{"compound": "w-aluminum nitride", "system": "Mg–Y complex (MgAl–YAl), charge +1, spin 1, about C1 symmetry, nucleus: Al with 4 N at 1.86 to 1.90 Å, 3.66 Å from the atom with the most spin", "method": "PBEsol on HSE06 geometries", "remark": "the isotropic part lacks core polarization", "isotropic ²⁷Al HFCC [MHz]": -8.54, "b(²⁷Al) = (A_∥ − A_iso)/2 [MHz]": 0.21}
{"compound": "α-alumina", "space_group": "R3̄c", "system": "Cl–F complex (ClO–FO), charge -1, spin 1/2, about C1 symmetry, nucleus: Al with 5 O at 1.83 to 2.23 Å, 2.44 Å from the atom with the most spin", "method": "DD-PBE0 on HSE06 geometries", "remark": "this charge is never the stable one; the isotropic part lacks core polarization", "isotropic ²⁷Al HFCC [MHz]": 806, "b(²⁷Al) = (A_∥ − A_iso)/2 [MHz]": 28.4}